- vapor-phase conversion of SiCl3CH2CH3 and Zn(C2H5)2 into SiCl2(CH2CH3)2 and Zn(C2H5)Cl by exchange of ligands: CCSD(T)//ωB97X-D3(BJ) (remark: not checked against measurements) ΔrH(298 K) -82.5 kJ mol⁻¹
- the gas-phase ligand exchange NbI5 + Al(C2H5)3 → Nb(C2H5)I4 + Al(C2H5)2I: ωB97M-V//ωB97X-D3(BJ) (remark: not checked against measurements) ΔrH(298 K) -65.3 kJ mol⁻¹, reaction free energy ΔG at 100 °C and 1 bar -68.2 kJ mol⁻¹, reaction free energy ΔG at 200 °C and 1 bar -69.5 kJ mol⁻¹, reaction free energy ΔG at 300 °C and 1 bar -70.9 kJ mol⁻¹, reaction free energy ΔG at 400 °C and 1 bar -72.4 kJ mol⁻¹
- gas-phase protolysis Ru(CH3)Cp(CO)2 + HCl → Ru(CH3)Cl(CO)2 + CpH: PBE0-D3(BJ)//ωB97X-D3(BJ) (remark: the same calculation in ωB97M-V missed its lab check on transition metals' reaction enthalpies) ΔrH(298 K) 110.6 kJ mol⁻¹
- homogeneous gas reaction in which RuH2(PF3)3 oxidatively adds CH3CH2I to afford RuH2(C2H5)I(PF3)3: PW6B95-D3(BJ)//ωB97X-D3(BJ) (remark: the same calculation in ωB97M-V missed its lab check on transition metals' reaction enthalpies; a species has a lower, rearranged form) ΔrH(298 K) -47.3 kJ mol⁻¹
- protonolysis reaction TaH(CH3)3Cl(g) + H2(g) → TaH2(CH3)3(g) + HCl(g): ωB97M-V//ωB97X-D3(BJ) (remark: this method missed its lab check on transition metals' reaction enthalpies) ΔrH(298 K) 164.5 kJ mol⁻¹, reaction free energy ΔG at 100 °C and 1 bar 149.4 kJ mol⁻¹, reaction free energy ΔG at 200 °C and 1 bar 145.8 kJ mol⁻¹, reaction free energy ΔG at 300 °C and 1 bar 142.3 kJ mol⁻¹, reaction free energy ΔG at 400 °C and 1 bar 139.0 kJ mol⁻¹
- Sb(N(CH3)2)3 + OH → Sb(CH3NCH2)(N(CH3)2)2 + H2O (gas-phase abstraction): r2SCAN-D4//ωB97X-D3(BJ) ΔrH(298 K) -119.9 kJ mol⁻¹
- vapor-phase conversion of SiHF3 and BH3 into SiH2F2 and BH2F by exchange of ligands: PW6B95-D3(BJ)//ωB97X-D3(BJ) (remark: not checked against measurements) ΔrH(298 K) 4.7 kJ mol⁻¹
- gas-phase silylation Ir(hfac)(CO)2 + SiH4 → Ir(SiH3)(CO)2 + Hhfac, Hhfac: hexafluoroacetylacetone (enol), hfac: hexafluoroacetylacetonate: PBE0-D3(BJ)//ωB97X-D3(BJ) (remark: not checked against measurements) ΔrH(298 K) 123.6 kJ mol⁻¹
- gas-phase abstraction TaH3Cp2 + Br → TaH2Cp2 + HBr: ωB97M-V//ωB97X-D3(BJ) (remark: this method missed its lab check on transition metals' reaction enthalpies; strong spin-orbit coupling is left out) ΔrH(298 K) -99.1 kJ mol⁻¹, reaction free energy ΔG at 100 °C and 1 bar -110.7 kJ mol⁻¹, reaction free energy ΔG at 200 °C and 1 bar -113.8 kJ mol⁻¹, reaction free energy ΔG at 300 °C and 1 bar -116.9 kJ mol⁻¹, reaction free energy ΔG at 400 °C and 1 bar -119.9 kJ mol⁻¹
- gas-phase oxidative addition Rh(EtCp)(CO) + CH3OH → RhH(CH3O)(EtCp)(CO): ωB97M-V//ωB97X-D3(BJ) (remark: this method missed its lab check on transition metals' reaction enthalpies) ΔrH(298 K) -56.9 kJ mol⁻¹, reaction free energy ΔG at 100 °C and 1 bar 10.0 kJ mol⁻¹, reaction free energy ΔG at 200 °C and 1 bar 28.5 kJ mol⁻¹, reaction free energy ΔG at 300 °C and 1 bar 47.0 kJ mol⁻¹, reaction free energy ΔG at 400 °C and 1 bar 65.4 kJ mol⁻¹
- gas-phase ligand metathesis Co(acac)2 + BCl3 → Co(acac)Cl + BCl2OC(CH3)(CHC(CH3)(O)), acac: acetylacetonate: r2SCAN-D4//ωB97X-D3(BJ) (remark: not checked against measurements) ΔrH(298 K) -56.7 kJ mol⁻¹
- reaction NbCl5(g) + Si2Cl6(g) → Nb(SiCl3)Cl4(g) + SiCl4(g): PW6B95-D3(BJ)//ωB97X-D3(BJ) (remark: not checked against measurements) ΔrH(298 K) 1.6 kJ mol⁻¹
- gas-phase ligand exchange Hf(N(CH3)2)4 + AlI3 → Hf(N(CH3)2)3I + Al(N(CH3)2)I2: PW6B95-D3(BJ)//ωB97X-D3(BJ) (remark: not checked against measurements) ΔrH(298 K) -71.0 kJ mol⁻¹
- gas-phase reaction MoOCl4 + Si(OCH3)(OSiH3)3 → Mo(OSi(OSiH3)3)(CH3O)Cl4, second reactant: a molecular model of a methoxy group; surface modeled: silica: r2SCAN-D4//ωB97X-D3(BJ) (remark: not checked against measurements) ΔrH(298 K) -40.2 kJ mol⁻¹
- vapor-phase conversion of RuCl4 and Si2H6 into RuHCl3 and SiH3SiH2Cl by exchange of ligands: ωB97M-V//ωB97X-D3(BJ) (remark: not checked against measurements; a ground state's spin is unsure) ΔrH(298 K) -72.4 kJ mol⁻¹, reaction free energy ΔG at 100 °C and 1 bar -81.9 kJ mol⁻¹, reaction free energy ΔG at 200 °C and 1 bar -84.7 kJ mol⁻¹, reaction free energy ΔG at 300 °C and 1 bar -87.5 kJ mol⁻¹, reaction free energy ΔG at 400 °C and 1 bar -90.3 kJ mol⁻¹
- reaction GaF3(g) + Si2Cl6(g) → Ga(SiCl3)F2(g) + SiCl3F(g): PW6B95-D3(BJ)//ωB97X-D3(BJ) (remark: not checked against measurements) ΔrH(298 K) -95.7 kJ mol⁻¹
- protonolysis reaction HfCl4(g) + HBr(g) → HfBrCl3(g) + HCl(g): r2SCAN-D4//ωB97X-D3(BJ) (remark: the same calculation in ωB97M-V missed its lab check on transition metals' reaction enthalpies) ΔrH(298 K) 2.6 kJ mol⁻¹
- the gas-phase protolysis Sc(acac)3 + HCl → Sc(acac)2Cl + Hacac, Hacac: acetylacetone (enol), acac: acetylacetonate: PBE0-D3(BJ)//ωB97X-D3(BJ) (remark: the same calculation in ωB97M-V missed its lab check on transition metals' reaction enthalpies) ΔrH(298 K) 18.8 kJ mol⁻¹
- protonolysis reaction Hf(OH)2F2(g) + H2O(g) → Hf(OH)3F(g) + HF(g): CCSD(T)//ωB97X-D3(BJ) (remark: the same calculation in ωB97M-V missed its lab check on transition metals' reaction enthalpies) ΔrH(298 K) 47.3 kJ mol⁻¹
- vapor-phase conversion of RuOF4 and Zn(C2H5)2 into RuO(C2H5)F3 and Zn(C2H5)F by exchange of ligands: PW6B95-D3(BJ)//ωB97X-D3(BJ) (remark: not checked against measurements) ΔrH(298 K) -184.5 kJ mol⁻¹
- protonolysis reaction SiCl3CH3(g) + HCl(g) → SiCl4(g) + CH4(g): r2SCAN-D4//ωB97X-D3(BJ) ΔrH(298 K) -73.2 kJ mol⁻¹
- protonolysis reaction TiH2F2(g) + H2(g) → TiH3F(g) + HF(g): r2SCAN-D4//ωB97X-D3(BJ) (remark: the same calculation in ωB97M-V missed its lab check on transition metals' reaction enthalpies) ΔrH(298 K) 238.4 kJ mol⁻¹
- the gas-phase oxidative addition Pt(PF3)3 + HI → PtHI(PF3)3: ωB97M-V//ωB97X-D3(BJ) (remark: this method missed its lab check on transition metals' reaction enthalpies; the path may end in a higher isomer of the product) ΔrH(298 K) -72.2 kJ mol⁻¹, reaction free energy ΔG at 100 °C and 1 bar -10.3 kJ mol⁻¹, reaction free energy ΔG at 200 °C and 1 bar 7.0 kJ mol⁻¹, reaction free energy ΔG at 300 °C and 1 bar 24.2 kJ mol⁻¹, reaction free energy ΔG at 400 °C and 1 bar 41.5 kJ mol⁻¹
- the gas-phase protolysis SiH(CH3)3 + CH3CH2OH → SiH(CH3)2(OCH2CH3) + CH4: CCSD(T)//ωB97X-D3(BJ) ΔrH(298 K) -107.8 kJ mol⁻¹